a-SiO2/a-InGaZnO4 stack, O atom (bonded to 1 Zn at 1.99 Å and 2 In at 2.04 Å; 3.5 Å from the defect's centre; 1.2 Å into the amorphous InGaZnO4 from the interface) at an O vacancy with added H (charge +1; 1.3 Å into the amorphous SiO2 from the interface) in a stack; PBEsol ΔSCF on HSE06 geometries (remark: atoms' shifts narrowly missed their lab check; one small model of the interface; includes a wider rearrangement of the stack; atoms move off their sites; the passivant doesn't stay bonded at the defect; a lower structure may be missing); EB − ⟨EB⟩ for O 1s (average taken inside the amorphous InGaZnO4 without the defect): -0.06 eV; initial-state (IS) core-level shift ΔEIS of O 1s, with the mean binding energy inside the defect-free amorphous InGaZnO4 taken as zero: -0.06 eV; ΔBE(O 1s), final-state component, w.r.t. avg. BE inside defect-free a-InGaZnO4: 0.00 eV
amorphous SiO2 with 4.1 OH per nm², band of the symmetric C-H stretch of CH3 bonded to C (mixed with the antisymmetric C-H stretch of CH2 bonded to C and N; one mode per cell) at the reacting site after the step (O)2Hf(NEtMe)2* + H2O → (O)2Hf(NEtMe)(OH)* + HNEtMe (earlier: Hf(NEtMe)4 binds at O-H and loses NEtMe as HNEtMe, then the grafted group loses NEtMe as HNEtMe to another O-H), 1.5 nm² cell; rev-vdW-DF2 (remark: one small patch, and a learned potential made the glass; the product may have lower forms); average length of the stretching bonds: 1.102 angstrom
aqueous-phase scission of the silicon–oxygen bond in SiF3-OSiH3 (a molecular model for SiO2) by the HF2⁻ ion, with 6 extra explicit water molecules and 1 M etchant, via an associative route; r2SCAN-D4/SMD//B3LYP-D4 (remark: this method missed its lab check); ΔG_TS4 relative to the sum of the isolated reactants (Si-O scission, T = 25 °C): -17.2 kJ mol⁻¹; Gibbs free energy of the product complex relative to the separated reactants at 25 °C: -21.8 kJ mol⁻¹
clean (001) face of TiSi2 in the C54 structure, surface Ti atom (bonded to 7 Si, and to O and C of the adsorbate; level with the adsorbate-free surface's top heavy atom) beside reacted Mo(CO)6 (split into C6MoO5 (on Si and Ti) and O (on Si and Ti)), at a coverage of 0.64/nm²; PBEsol ΔSCF on r2SCAN+rVV10 geometries (remark: its lab check passed, but had no case like this; the thin slab distorts; the surface is metastable, as it has a lower form; other products may be lower); Ti 2p3/2 binding energy shift relative to the substrate peak: 0.64 eV
indium zinc oxide (amorphous, 1 In per 5 Zn), O atom (bonded to 4 Zn; 3.44 Å from the defect) at an O vacancy (charge 0; the missing O was bonded to 1 In and 3 Zn; nearest metals In at 2.1 Å, Zn at 2.2 Å, Zn at 2.5 Å, Zn at 2.7 Å and Zn at 3.1 Å); LAK on r2SCAN geometries (remark: such values missed their lab check; a learned potential made the glass; it may ionize in a larger cell); ¹⁷O NMR quadrupolar coupling parameter C_Q: 1.44 MHz
TiCpCl adsorbed on Si/Ti-terminated Ti5Si3(0001); rev-vdW-DF2 (remark: the program warned about an electronic state); d_min(Ti–Si), adsorbate Ti to surface Si: 2.46 angstrom; d_min(Ti_ads-Ti_surf): 2.75 angstrom; d_min(C–Ti), adsorbate C to surface Ti: 2.24 angstrom; d_min(H–Ti), adsorbate H to surface Ti: 2.12 angstrom; d_min(Cl–Ti), adsorbate Cl to surface Ti: 2.43 angstrom; longest Ti–C bond in the adsorbed species: 2.42 angstrom
HfSiO4 [I41/amd], Co on Hf's site, in its lowest form at each charge; HSE (remark: not checked against measurements); (−2/−1) thermodynamic transition level above the valence band edge: 2.51 eV; pressure dependence of the (-1/-2) level above EV, d(ET − EV)/dP: 41 meV/GPa; pressure coefficient of EC − ε(-1/-2): -16 meV/GPa
cation-codoped polar orthorhombic HfO2 containing Y (6.25% of cation sites) and W (3.12% of cation sites), fully relaxed, one Hf29Y2WO64 SQS, uniform shift-across (SA) switching path through Pbcm, O passing through the cation planes; r2SCAN+rVV10 (remark: not checked against measurements); energy barrier for polarization reversal: 162.6 meV per formula unit; energy of the polarization-reversed state with respect to the starting state, for a fixed dopant arrangement: 0.9 meV per formula unit; spontaneous polarisation along c, taken as half the switched charge: 68.0 μC/cm2
tungstenite (WS2) [P6_3/mmc], N_S–Ta_W center, 2H polytype, at the measured lattice, charge -1, Cs symmetry, local vibrational mode: the highest of 4; GGA-PBEsol; harmonic frequency: 606 cm^-1
reaction Rh(cod)(Cp)* → Rh(cyclo[CH2CH2CHCHCH2CHCHCH])(Cp)* + H* on Rh(211) precovered with 7.9 O per nm², 1.78 nm² cell, cod: 1,5-cyclooctadiene; harmonic transition-state theory on r2SCAN+rVV10//rev-vdW-DF2 (remark: the same calculation in rev-vdW-DF2 missed its lab check on clean surfaces' barriers; the barrier may be too high, as the path starts above the reactants' lowest state; the layer rearranges into a higher form than its reference, and a lower one may exist; the slab's lower magnetic state isn't used; may be too fast, as any rise to the separated fragments isn't counted); log10 γ (reaction probability per gas-phase collision with the surface, no blocking by the layer, 300 °C): -0.5
a shorted capacitor of polar (Pca21) Hf0.5Zr0.5O2 (001) between LaO-ended LaNiO3(001) electrodes, 8 cation planes thick, ordered alloy, cubic perovskite LaNiO3 strained to fit the film, abrupt single-domain model, polarization counted from cubic fluorite; RPBE on r2SCAN+rVV10 geometries (remark: the same calculation in HSE06 missed its lab check; the electrode is strained by up to 6.2%; an electrode reconstructed); n-type Schottky barrier with polarisation pointing away from the interface: 2.74 eV; Schottky barrier for electrons ΦBn (P toward the contact): 2.40 eV; EF − EV at the interface that the polarisation points away from: 1.38 eV; hole SBH at the interface on the head side of the polarization vector: 1.72 eV
o-HfO2 [Pca2_1], Sr_Hf–H_i center, charge 0, spin 1/2, about C1 symmetry, nucleus: Hf with 7 O at 2.02 to 2.24 Å, 3.1 Å from the atom with the most spin; PBEsol on HSE06 geometries (remark: this charge is never the stable one; the electron may be partly the host's own; the isotropic part lacks core polarization); A_iso(¹⁷⁷Hf): -6.34 MHz; axial part (A∥ − A_iso)/2 of the ¹⁷⁷Hf hyperfine tensor: -0.23 MHz
Ag segregant at the N-terminated Mo(110)/TiN(111) coincidence interface, Γ = 1/0.98 atoms/nm², 14:13 interface supercell, twisted by 0.8°, TiN lattice strained 0.2% and -2.7%; RPBE (remark: not checked against measurements; an idealized interface, with no sites tried inside the TiN); segregation energy at the most stable site, relative to a substitutional site in bulk Mo (negative = favorable segregation): -0.50 eV
otherwise clean Si(001)-2×1, reaction AlCl2* → AlCl* + Cl* (decomposition of an adsorbed fragment; the group's Cl moves to a surface Si atom that is three or more bonds from its site) at neighbouring atoms of two dimers in one row (Si-AlCl2 and Si-Cl), A_cell = 2.36 nm²; r2SCAN+rVV10 (remark: the surface rearranged as it relaxed; so low a frequency is only rough); lower bound on the imaginary barrier frequency ω‡: 67 cm^-1
Si-substituted perovskite SrZrO3 (1 Si on Zr sites per 8 formula units), fully relaxed, space group R-3, pseudocubic a ≤ b ≤ c, single-domain response at constant strain, 0 K; r2SCAN+rVV10 with PBEsol's Born charges and ε∞ (remark: this method missed its lab check); lowest principal static k-value: 35.5; intermediate principal static relative permittivity: 35.5; max. principal static k-value: 63.7
a-In–Ga–Zn–O with cation ratio In:Ga:Zn = 2:1:1, O atom (bonded to 2 In and 1 Ga; 3.47 Å from the defect) at an O vacancy with one H 2.1 Å away (charge -1; as H on metal; the missing O was bonded to 2 In and 1 Ga; the metals nearest to the vacant site are Ga at 1.5 Å, In at 1.7 Å, In at 2.3 Å, Ga at 3.8 Å and In at 3.9 Å); LAK on r2SCAN geometries (remark: such values missed their lab check; a learned potential made the glass; metals trap two of the electrons, and in HSE06 such forms are almost never as stable as charge +1); ¹⁷O NMR quadrupolar coupling parameter C_Q: 4.96 MHz
Nb2N [P-31m], interstitial fluorine (F_i) diffusion; RPBE on rescaled r2SCAN geometries (remark: not checked against measurements; the barrier for three-dimensional diffusion is at rougher settings; one hop wasn't confirmed by a DFT saddle, so a barrier may be higher); 3D migration energy barrier Em without zero-point correction: 1.24 eV; Em for 3D diffusion (incl. r2SCAN ZPE): 1.22 eV
I adatom on Ir(111) precovered with 5.8 I atoms per nm², slab cell with a surface area of 1.03 nm²; r2SCAN+rVV10//rev-vdW-DF2 (remark: the same calculation in rev-vdW-DF2 missed its lab check on clean surfaces); Ead (negative = bound): -2.50 eV; change in E_ads with respect to the pristine surface (positive = less strongly bound): 0.85 eV
CH3CH2CHC(a) → CH3CHCHC(a) + H(a) on CoSi2(110)-Co/Si; harmonic transition-state theory on r2SCAN+rVV10//rev-vdW-DF2 (remark: the same calculation in rev-vdW-DF2 missed its lab check on barriers); log₁₀ of the forward rate constant kf (s⁻¹) at 200 °C: 6.2; log₁₀ of the forward rate constant kf (s⁻¹) at 300 °C: 7.2; log₁₀ of the forward rate constant kf (s⁻¹) at 400 °C: 7.9; base-10 logarithm of the per-site reverse rate constant in s⁻¹ at 300 °C and unit coverages: 5.7
pristine β-Si3N4(0001), C atom (bonded to 3 H and C; 1.9 Å above the adsorbate-free surface's top heavy atom; one of 2 alike) of intact adsorbed SiH3(NiPr2), at a coverage of 0.67/nm²; r2SCAN ΔSCF on r2SCAN+rVV10 geometries (remark: its lab check passed, but had no case like this; the surface is metastable, as it has a lower form; at best metastable, as a reacted form is lower); C 1s binding energy (referenced to the vacuum level of the adsorbate-free surface, calibrated to one measured line): 290.99 eV
reaction CHCHC* → CHC* + CH* on Ru/Si-terminated CsCl-type RuSi(110) precovered with 14.4 Si per nm², slab cell with a surface area of 0.97 nm²; harmonic transition-state theory on rev-vdW-DF2 (remark: this method missed its lab check on clean surfaces' barriers; the barrier may be far too high, as the path may not begin at the reactant's lowest pose; the surface itself rearranges); log₁₀ of the forward rate constant kf (s⁻¹) at 200 °C: -7.4; log₁₀ of the forward rate constant kf (s⁻¹) at 300 °C: -3.8; log₁₀ of the forward rate constant kf (s⁻¹) at 400 °C: -1.3
4H-SiC [P63mc], Cl on C's site next to Mg on Si's site, in its lowest form at each charge; DD-r2SCAN (remark: not checked against measurements); trace of the relaxation volume tensor for q = -1, EF at the VBM: 17.8 Å³; charge-state -1 relaxation volume, Fermi level pinned to the conduction band edge: 17.4 Å³; gradient of formation energy against tensile biaxial strain, (001) plane, charge -1, p-type limit (EF at VBM): -450 meV/%; dE_f/dε for uniaxial stress ∥ [100] (ε > 0 in tension, q = -1, EF = E_VBM, min. over orientations): -238 meV/%; upper limit over orientations of the formation energy vs. tensile strain slope, uniaxial stress along [100], charge -1, Fermi energy at the valence band edge: -137 meV/%
clean niobium (110) surface, ordered monolayer of the carboxylic acid C11H5F17O2 (R-COOH → RCOO* + ½ H2, R = 1H,1H,2H,2H-perfluorodecyl), areal density 3.72 nm⁻², 2-molecule supercell; rev-vdW-DF2 (remark: this kind of calculation missed its lab check; such tilts were far too large; a carboxylate has bent over, and binds through its carbon too); mean polar angle of the tail axes w.r.t. the surface normal: 12.5 °
a-In–Ga–Zn–O with cation ratio In:Ga:Zn = 4:1:1, O atom (bonded to 4 In and 1 Zn; 3.24 Å from the defect) at an O vacancy holding one H (charge -1; as H on metal; the missing O was bonded to 4 In; nearest metals In at 1.9 Å, In at 1.9 Å, In at 2.2 Å, In at 2.7 Å and In at 3.9 Å); r²SCAN (remark: not checked against measurements; a learned potential made the glass; it may ionize in a larger cell; metals trap two of the electrons, and in HSE06 such forms are almost never as stable as charge +1; without the cell's charged background, about 0.2 eV higher per unit of positive charge; with the core hole its sign may differ); O 1s binding energy shift in the initial-state approximation, relative to the O mean in the pristine film: -0.03 eV; change in the atom's initial-state O 1s binding energy on introducing the defect: -0.27 eV